[HSE06 hybrid DFT] substitutional N at the O site in an amorphous HfO2 stack between TiN(001) electrodes with 5.2 extra O/nm², 9.5 Å from the electrode's outer plane at interface 1, in the amorphous HfO2, at a site bonded to 4 Hf, 8.6×10¹³ per cm² (remark: one site in one model; includes a wider rearrangement of the stack; not checked against measurements): formation energy at the metal gate Fermi level, chemical potentials from N2 and O2 molecules = 4.42 eV